Computed values

* InGa<sub>4</sub>Al<sub>3</sub>N<sub>8</sub> (No. 6), N-site C (site 3 of 8), 1 in 16: DFT-PBEsol substitution energy 3.91 eV
* InGa<sub>4</sub>BP<sub>6</sub> (No. 1), Ga-site Cd (site 1 of 4), 1 in 8: DFT (LDA) (remark: doubtful: it includes the strain energy of another functional's geometry) substitution energy 1.10 eV